Simulation summary

## α-cristobalite SiO2(101) surface with 4.9 single silanol groups/nm², reaction O-SiH2(NEt2)* + NH2 → O-SiH2(NEtCHMe)* + NH3 (hydrogen abstraction by a radical; following O-H* + SiH2(NEt2)2 → O-SiH2(NEt2)* + HNEt2; the grafted Si is bonded to one O of the surface), in-plane supercell area of 1.63 nm²
rev-vdW-DF2//r2SCAN+rVV10 results
remark: not checked against measurements; no other adsorption site was searched
initial-state adsorption energy ΔE_ads (negative if energetically favourable): -0.18 eV

## amorphous InGaZnO4 (cooled at 270 K/ps), O atom (bonded to 2 Ga; 3.40 Å from the defect) at an O vacancy (charge +2; the missing O was bonded to 1 In and 2 Ga; nearest metals Ga at 1.6 Å, Ga at 2.1 Å, In at 2.3 Å, In at 3.3 Å and Zn at 3.6 Å)
LAK on r2SCAN geometries results
remark: such values missed their lab check; a learned potential made the glass; includes a lasting rearrangement of the glass
¹⁷O NMR quadrupolar coupling parameter C_Q: -4.44 MHz

## In (single atom) / free-standing pristine 1L 1T-HfSe2, at its adsorption site
r2SCAN+rVV10 results
remark: the spin state depends on the k-mesh
Hirshfeld-partitioned spin magnetization on In: 0.00 μB
M_tot: 1 μB

## amorphous Si3N4 with 4.3×10¹⁴ cm⁻² NH2 and 4.3×10¹⁴ cm⁻² NH, full inhibitor layer of hexafluoroacetylacetone (enol) (bound by Hhfac + NH2* → C5HO2F6* + NH3), 1.16 nm² supercell, coverage of 1.7 molecules/nm²
ωB97M-V//r2SCAN+rVV10 results
remark: r2SCAN+rVV10 missed its lab check on layers' densities and losses; one patch of a glass that a learned potential made; the slab has a lower form
mean ΔE_rxn per molecule: -0.83 eV
reaction energy for re-adsorption of the most weakly bound molecule: -0.86 eV

## gaseous RuF5, name: ruthenium pentafluoride
binary-encounter-Bethe (BEB) theory on Hartree-Fock orbitals with an ωB97M-V threshold results
remark: not checked against measurements; its ionization threshold is unsure; Hartree-Fock's electronic state may differ from DFT's
total electron ionization cross section at 15 eV: 0.0961 Å²
total electron ionization cross section at 20 eV: 0.574 Å²
total electron ionization cross section at 30 eV: 2.91 Å²
total electron ionization cross section at 50 eV: 5.84 Å²
total electron ionization cross section at 70 eV: 7.22 Å²
total electron ionization cross section at 100 eV: 8.02 Å²

## bare Ru(0001) surface, reaction AlMe3 → C3H8Al* + H* (by C-H scission; AlMe3 = trimethylaluminium) at a full inhibitor layer of butanethiol (bound by BuSH → C4H9S* + ½ H2; 5.7 per nm²), less one molecule per cell,, in-plane cell area 1.57 nm², pressure of the gas 10 Pa
transition-state theory on optB88-vdW//r2SCAN+rVV10 results
remark: not checked against measurements; from a constrained structure, not a true saddle; other bonds change too; the top may be a constrained point on the way into the layer; with estimated vibrations
log10 of the backward rate constant (s⁻¹) at 250 °C: 1.6

## protonolysis reaction MoO2Br2(g) + CH3OH(g) → MoO2(CH3O)Br(g) + HBr(g)
ωB97X-D3(BJ) results
reacting Mo-Br bond length in reactant 1: 2.38 Å
Mo-Br Mayer BO (reacting bond, reactant 1): 1.03
Hirshfeld partial charge on the Mo atom of the first reactant: 0.83 e
separation between the H and O atoms of the second reactant's reacting bond: 0.96 Å
Mayer bond order of the second reactant's reacting hydrogen–oxygen bond: 0.98

## hydroxylated monoclinic HfO2(-111), with 2.3 terminal OH and 2.3 bridging OH per nm², after replacing 0.8 OH per nm² by Cl, surface area of 1.31 nm² per cell
rev-vdW-DF2//r2SCAN+rVV10 results
vacuum level shift relative to the unmodified surface, referenced to the electrostatic potential deep in the slab: -0.19 eV

## CH3F adsorbed on Mo(321)
RPBE//rev-vdW-DF2 results
remark: the same calculation in rev-vdW-DF2 missed its lab check
adsorption energy E_ads (negative = bound): -0.07 eV
formation energy relative to CH4(g), HF(g) and H2(g): 1.14 eV

## amorphous WO3 slab with a surface OH density of 4.1 per nm², modeling the native oxide on tungsten, reaction MoCl5 → MoCl4* + Cl* at a full inhibitor layer of butylphosphonic acid (bound by BuPO3H2 + OH* → PC4H10O3* + H2O; 1.4 per nm²), in-plane cell area 1.46 nm², pressure of the gas 10 Pa
transition-state theory on r2SCAN+rVV10 results
remark: not checked against measurements; from a constrained structure, not a true saddle; in the adsorbed product the ligand only bridges to the surface; one patch of a glass that a learned potential made; the product can fall back, so it assumes a further step that takes 1 s; with estimated vibrations
lg(r_net / s⁻¹) per site, competing pathways excluded, T = 250 °C: -7.4
lg(r_net / s⁻¹) per site, competing pathways excluded, T = 400 °C: -8.7
lg(r_net / s⁻¹) per site, competing pathways excluded, T = 550 °C: -9.6

## WO2F2/W(110)
r2SCAN+rVV10//rev-vdW-DF2 results
remark: the same calculation in rev-vdW-DF2 missed its lab check
adsorption energy E_ads (negative = bound): -4.34 eV
E_f (vs. W(s), HF(g), H2O(g), H2(g)): -4.89 eV

## wurtzite-type AlN with lutetium substituted on 16.7% of the cation sites, fully relaxed, single Al40Lu8N48 SQS
DFT (PBEsol) results
remark: the same calculation in r2SCAN+rVV10 missed its lab check
kt²: 12.2 %

## H-transfer step from adsorbed CH2CHCH2O to the Rh(111) surface, CH2CHCH2O* → CH2CHCHO* + H*
optB88-vdW//rev-vdW-DF2 results
remark: not checked against measurements
reaction energy at infinite separation of the adsorbed species: -0.60 eV

## gas-phase reaction MoOF4 + cyclo[NHSiH2NHSiH2] → MoO(NHSiH2NHSiH2F)F3, second reactant: a molecular model of a silazane ring of two Si; surface modeled: silicon nitride
PW6B95-D3(BJ)//ωB97X-D3(BJ) results
remark: not checked against measurements; a structure keeps a stray imaginary mode
activation enthalpy ΔH‡ at 298 K for the singlet pathway from isolated reactants: -42.0 kJ/mol

## amorphous oxide with a metal composition of In:Ga:Zn = 2:1:1, Zn atom (bonded to 4 O; 3.65 Å from the defect) at interstitial H (charge +1; as a hydroxyl; nearest metals Zn at 2.5 Å, In at 2.7 Å, In at 2.8 Å, In at 3.2 Å and In at 3.2 Å)
HSE06 on r2SCAN geometries results
remark: such values missed their lab check; a learned potential made the glass; the sign means little, as η is near 1
⁶⁷Zn C_Q: -27.1 MHz

## aqueous equilibrium [Ce(H2O)9]⁴⁺ + HO2⁻ ⇌ [Ce(HO2)(H2O)7]³⁺ + 2 H2O, ligand, in any protonation state: peroxide
r2SCAN-D4/SMD//B3LYP-D4 with no outer waters results
remark: the same calculation in ωB97M-V/SMD missed its lab check; the method's mean absolute error on like measurements is 8.8 log units
log10 of the stability constant at 25 °C: 33.3

## O vacancy near the SiO2/4H-SiC interface on the polar basal-plane faces, 4H-SiC(000-1)/a-SiO2, C face, interface 2, 2.5 Å into a-SiO2, site coordinated by 2 Si
hybrid DFT (HSE06) results
remark: one site in one model; this method missed its lab check; includes rebonding
ΔQ (+2/0): 13.6 amu^½ Å

## pristine Ir(111), surface Ir atom (bonded to 9 Ir, and to N of the adsorbate; 0.1 Å above the adsorbate-free surface's top heavy atom; one of 2 alike) beside the adsorbed product of the step NH3 → NH2* + H* (NH3 dissociates at a bond to H), surface coverage 0.98 nm⁻²
PBEsol ΔSCF on r2SCAN+rVV10 geometries results
remark: the product may have lower forms
binding energy Eb of the iridium 4f7/2 level with respect to the Fermi energy after calibration to one experimental line: 60.63 eV
binding energy offset of the iridium 4f7/2 photoemission peak from the substrate's own peak: -0.18 eV

## gas-phase dissociative ionization e⁻ + GaH2(NHMe) → GaH(NHMe)⁺ + H + 2 e⁻
B2GP-PLYP-D3(BJ)//ωB97X-D3(BJ) results
remark: not checked against measurements
thermochemical threshold Eth(0 K): 10.02 eV

## gaseous HOI⁺, doublet, cation of: hypoiodous acid
ωB97X-D3(BJ) results
Hirshfeld charge on O: -0.10 e
Hirshfeld charge on H: 0.25 e
Hirshfeld charge on I: 0.85 e
O Hirshfeld spin population: 0.23
H Hirshfeld spin population: 0.01
I Hirshfeld spin population: 0.76

## added fluorine atom in amorphous MoN, in one cell, at the highest saddle of the easiest endless path, with nearby atoms Mo 2.07, Mo 2.13, N 2.26, N 2.30, N 2.35, Mo 2.40, Mo 2.56 Å away, without zero-point energy
DFT (r2SCAN) results
remark: not checked against measurements; a most stable site has a host atom moved to another place, and a lower one may have been missed; for H in metallic glasses such barriers are mostly above the measured ones; a learned potential made the glass
diffusivity activation energy (Ea): 2.18 eV

## surface step TiBr4* + AlH3* → AlH3Br* + TiBr3* on the aluminum-terminated (110) face of Al3Ti
rev-vdW-DF2 results
remark: the program warned about an electronic state
r(Ti···Br) of the scissile bond in the transition structure: 3.24 Å
length of the forming Br-Al bond in the transition state: 2.60 Å
transition-state imaginary-mode wavenumber with immobile slab atoms, sign dropped: 44 cm⁻¹
q_ads(TS), net Bader charge: -2.70 e
zero-point energy correction to the forward activation energy: -0.02 eV

## gallium zinc oxide (amorphous, 1 Ga per 5 Zn), Zn atom (bonded to 4 O; 3.05 Å from the defect) at interstitial H (charge +1; as a hydroxyl; nearest metals Zn at 2.4 Å, Zn at 2.5 Å, Zn at 2.5 Å, Zn at 2.6 Å and Zn at 2.6 Å)
LAK on r2SCAN geometries results
remark: such values missed their lab check; a learned potential made the glass
⁶⁷Zn C_Q: -18.5 MHz

## an O vacancy near the interface of amorphous Al2O3 on β-Ga2O3(-201), 1.1 Å into the amorphous Al2O3 from interface 1, total charge +2, reaction: H in the O vacancy + H on a nearby anion → the vacancy + H2
HSE06 + transition-state theory with a kT/h prefactor results
remark: one path at one site in one model; the reactants have a lower arrangement; not checked against measurements
order of magnitude, log10(k/s⁻¹), of the forward rate with zero-point vibrational energy correction at 125 °C: 8.3
order of magnitude, log10(k/s⁻¹), of the forward rate with zero-point vibrational energy correction at 400 °C: 10.4

## gas-phase reaction [Al(NCO)3]2 → 2 Al(NCO)3
a collision-limit estimate on PBE0-D3(BJ) results
remark: not checked against measurements
upper limit of log10 k∞ (k∞ in s⁻¹) at 200 °C: -1.5
upper limit of log10 k∞ (k∞ in s⁻¹) at 300 °C: 2.2
upper limit of log10 k∞ (k∞ in s⁻¹) at 400 °C: 4.8

## gas-phase oxidative addition IrCp(CO) + CH4 → IrH(CH3)Cp(CO)
transition-state theory with Eckart tunneling on PW6B95-D3(BJ)//ωB97X-D3(BJ) results
remark: the same calculation in ωB97M-V missed its lab check on rates; needs a change of spin, so may be far slower; may be far slower at low pressure; a path in another spin may be far faster; strong spin-orbit coupling is left out
log10 of the high-pressure-limit rate constant (cm³ molecule⁻¹ s⁻¹) for the triplet pathway at 100 °C: -32.6
log10 of the high-pressure-limit rate constant (cm³ molecule⁻¹ s⁻¹) for the triplet pathway at 200 °C: -28.3
log10 of the high-pressure-limit rate constant (cm³ molecule⁻¹ s⁻¹) for the triplet pathway at 300 °C: -25.4
log10 of the high-pressure-limit rate constant (cm³ molecule⁻¹ s⁻¹) for the triplet pathway at 400 °C: -23.3

## wurtzite zinc monoxide [P63mc, no. 186], (Cu_Zn–V_O) defect complex, lowest formation energy configuration for each q
DD-r2SCAN results
remark: not checked against measurements
lowest principal elastic dipole moment at charge +1 and EF = Ev (positive sign: defect expands the lattice): 8.4 eV
P2 (principal elastic dipole components ordered P1 ≤ P2 ≤ P3, positive = expansive), q = +1, EF = E_VBM: 10.4 eV
P_max(q = +1, EF = E_VBM), largest eigenvalue of the elastic dipole tensor (positive = expansion): 12.3 eV

## substitutional F on the O site in amorphous In-Zn-O (In:Zn = 2:1), O site originally coordinated by Zn (1.90 Å) and two In (2.05 and 2.08 Å)
DD-PBE0 results
remark: a learned potential made the glass; not checked against measurements; one site in one model
reaction energy for filling the oxygen vacancy with ½F2 (charge state 0 → +1, Fermi level at the CBM, negative if favorable): -3.86 eV
reaction energy for filling the oxygen vacancy with ½F2 (charge state +2 → +1, Fermi level at the CBM, negative if favorable): -3.84 eV